Calculated properties

According to PBEsol on HSE06 geometries, Moᵢ in corundum (Al₂O₃) (charge +2, spin 1, about S6 symmetry, nucleus: Al with 6 O at 1.81 to 2.03 Å, 2.88 Å from the atom with the most spin, mean of 6 alike) has an aluminum-27 nuclear quadrupole coupling eQV_zz/h of -2.38 MHz and a ∫(ρ↑ − ρ↓) dV over the atom's Voronoi cell of 0.006 electrons.